r2SCAN-D4//ωB97X-D3(BJ) run on gaseous TaCl2Br, name: bromodichlorotantalum (remark: not checked against measurements) finished: E(neutral) − E(anion) at the anion's equilibrium geometry = 1.79 eV
CCSD(T)//ωB97X-D3(BJ) run on gaseous ScCl, name: scandium monochloride (remark: not checked against measurements) finished: E(neutral) − E(anion) at the anion's equilibrium geometry = 1.38 eV
PBE0-D3(BJ)//ωB97X-D3(BJ) run on gaseous InMe2(dmp), name: (3-dimethylaminopropyl)dimethylindium (DADI) (remark: not checked against measurements; the ion is at best metastable) finished: vertical detachment energy of the rearranged anion = 1.06 eV
r2SCAN-D4//ωB97X-D3(BJ) run on gaseous Cu(dmap)2, name: bis(1-dimethylamino-2-propoxo)copper (remark: not checked against measurements; the double hybrid and the other functionals disagree) finished: vertical detachment energy of the rearranged anion = 2.19 eV